DFT results

rev-vdW-DF2 predicts that a 5-layer stack of BN in Ab Ba Ab Ba Ab stacking (site letters run upward through the stack, cations lowercase and anions uppercase) (remark: not checked against measurements; this method probably binds layers somewhat too strongly) has an interlayer E_bind (per interface) of 21.18 meV/Å².
r2SCAN+rVV10 predicts that a bilayer of GaSe-type GaInS2 (S-In-Ga-S from the bottom) on GaSe sliding from AbbA BaaB to AbbA CbbC stacking (sites lettered from the bottom, anions in capitals, strained to a common lattice) (remark: not checked against measurements) has an interlayer binding energy (in AbbA BaaB stacking) of 15.15 meV/Å², an interlayer sliding barrier for sliding away from AbbA BaaB stacking of 15.64 meV per unit cell, a sliding barrier per area (out of AbbA BaaB stacking) of 1.298 meV/Å² and a ΔE_slide from AbbA CbbC stacking of 11.67 meV per unit cell.
optB86b-vdW gives a 6L MoS2 stack with AbA BcB CaC BcB CaC AbA stacking (site letters run upward through the stack, cations lowercase and anions uppercase) (remark: not checked against measurements; this method probably binds layers somewhat too strongly) an interlayer E_bind (per interface) of 25.23 meV/Å².
optB86b-vdW predicts that a bilayer of H-WSeTe (Se-W-Te from the bottom) on H-WSeTe (Te-W-Se from the bottom) sliding from AbA BaB to AbA CbC stacking (site letters run upward through the stack, cations lowercase and anions uppercase) (remark: not checked against measurements; sensitive to the choice of valence shells) has a binding energy between AbA BaB-stacked layers of 24.93 meV/Å², a sliding energy barrier from AbA BaB stacking of 23.11 meV per unit cell, an area-normalised barrier to interlayer sliding from AbA BaB stacking of 2.294 meV/Å², an energy barrier Eb for sliding away from the AbA CbC registry of 9.06 meV per unit cell and a peak shear stress between the layers on leaving the AbA BaB registry of 499 MPa.